{"formula": "LaCrAs2(11-20) surface", "sg": "R-3m, #166", "case": "8.0 Å thick film", "xc": "HSEsol", "computed band-gap energy [eV]": 0.0}
{"formula": "Cu4Mg2SiGeSe3S5", "sg": "Cm", "xc": "HSE", "density [g/cm³]": 4.086, "⟨dNN⟩ [Å]": 2.281, "lattice parameter a [Å]": 10.65, "b [Å]": 7.797, "c [Å]": 7.839, "angle β between the conventional lattice vectors a and c [degrees]": 90.31}
{"formula": "silver chromium thiophosphate", "sg": "P2/c, #13", "xc": "r2SCAN+rVV10", "remark": "not the ground state", "largest atomic spin magnetic moment [Bohr magnetons]": 2.885}
{"formula": "seligmannite CuPbAsS3", "case": "As_S^{×} (site 4 of 4), 24-atom supercell, referenced to the pure elements", "xc": "GGA-PBEsol", "formation enthalpy [eV]": 1.5}
{"formula": "InAl5N4As2", "sg": "R3, #146", "case": "Zn_Al (site 2 of 3), substituted fraction x = 1/10", "xc": "r2SCAN+D3(BJ)-ATM", "substitution energy E_sub [eV]": 2.6}
{"formula": "CrAs2", "sg": "C2/m", "case": "(100) surface, 15.3 Å film", "xc": "r²SCAN", "remark": "doubtful", "workfunction [eV]": 4.7}
{"formula": "SnGe6Si", "sg": "Cm, #8", "case": "V_Si^{×} (next to 4 Ge), calculated in a cell of 48 atoms", "xc": "r²SCAN", "remark": "doubtful: a label or description may not fit the structure that was computed", "average outward displacement of the defect's nearest neighbors [Å]": -0.526}
{"formula": "MgAgSn(110) surface", "sg": "I4/mmm, #139", "case": "9.0 Å thick film", "xc": "LDA", "remark": "doubtful: it includes the strain energy of another functional's geometry", "specific surface energy [J m⁻²]": 0.8}
{"formula": "Y2ScZr3N6", "sg": "C2/m, #12", "xc": "PET-OMat-S (machine-learned potential)", "formation energy per atom [eV per atom]": -1.9}
{"formula": "La2Fe2Al2C", "sg": "C2/m, #12", "case": "Lu_La, substituted fraction x = 1/8", "xc": "PET-OMat-S (machine-learned potential)", "substitution energy E_sub [eV]": 0.0}
{"formula": "Sc2NbPt9", "sg": "P4/mmm, #123", "case": "Ir_Pt (site 2 of 4), substituted fraction x = 1/18", "xc": "rev-vdW-DF2", "near-Fermi-level density of states (DOS, window half-width ≈ 0.4 eV) [states/eV per atom]": 0.452}
{"formula": "Hg3ZrS2Cl6", "sg": "P21/c, #14", "case": "V_Zr^{×}, calculated in a cell of 48 atoms", "xc": "r²SCAN", "remark": "doubtful: the cell, or its vacuum, may be too small for this result", "computed maximum bandgap in the neighbourhood of the Fermi energy [eV]": 2.587, "computed electronic gap between occupied and empty levels [eV]": 0.148}
{"formula": "beta-mercury sulfide", "sg": "F-43m, #216", "case": "Ta_Hg, substituted fraction x = 1/16", "xc": "r²SCAN", "remark": "doubtful: the moment doesn't fit the electron count, so bands are partly filled on this k-mesh", "net magnetic moment of the simulation cell (spin only) [Bohr magnetons]": 1.964, "largest atomic spin magnetic moment [Bohr magnetons]": 0.954}
{"formula": "AuCuZn2", "sg": "Pmmn, #59", "case": "Mn_Cu, substituted fraction x = 1/8", "xc": "MACE-MPA-0 (machine-learned potential)", "substitution energy E_sub [eV]": 0.3}
{"formula": "alpha-cobalt", "sg": "P63/mmc, #194", "case": "Ga_Co, substituted fraction x = 1/36", "xc": "SOGGA", "remark": "doubtful", "net magnetic moment of the simulation cell (spin only) [Bohr magnetons]": 55.12}
{"formula": "Fr2NiH2F2", "sg": "Fmmm, #69", "xc": "r²SCAN", "formation energy per atom [eV per atom]": -1.3}
{"formula": "NaFeP", "sg": "P4/nmm", "case": "(101) surface, 16.4 Å film", "xc": "optPBE-vdW", "magnetic moment [μB/atom]": 0.1}
{"formula": "Ti4MoN4(100) surface", "sg": "I4/m, #87", "case": "13.2 Å thick film", "xc": "r²SCAN", "near-Fermi-level density of states (DOS, window half-width ≈ 0.2 eV) [states/eV per atom]": 0.439}
{"formula": "Ca2LaTaO6", "sg": "R-3, #148", "case": "Mo_Ta, substituted fraction x = 1/7", "xc": "MS-B86bl", "net magnetic moment of the simulation cell (spin only) [Bohr magnetons]": 0.999, "largest atomic spin magnetic moment [Bohr magnetons]": 0.747}
{"formula": "Ba2Ag2AsSb", "sg": "P-6m2, #187", "case": "Te_As, substituted fraction x = 1/4", "xc": "HSE", "substitution energy E_sub [eV]": -0.1}
{"formula": "MgGe2O3", "sg": "C2/m, #12", "xc": "r2SCANh", "strong-absorption onset (α = 10 μm⁻¹) [eV]": 3.501, "reflectance R at λ = 589 nm [%]": 14.63, "index of refraction n for 589 nm light": 2.239, "extinction coefficient at 589 nm": 0.000, "index of refraction n for 193 nm light": 1.883, "extinction coefficient at 193 nm": 1.287}
{"formula": "FrTl2Cl3(100) surface", "sg": "I4/mmm, #139", "case": "9.4 Å thick film", "xc": "r²SCAN", "computed lowest direct band-gap energy E_dir [eV]": 3.818}
{"formula": "Cu6InSi", "sg": "Pmm2", "case": "neutral In vacancy, 32-atom cell", "xc": "GGA-PBEsol", "near-Fermi-level density of states (DOS, window half-width ≈ 0.4 eV) [states/eV per atom]": 0.318}
{"formula": "Cu2CdSiS4", "sg": "Pmn21, #31", "case": "Ga_Si, substituted fraction x = 1/4", "xc": "r²SCAN", "substitution energy E_sub [eV]": 0.3}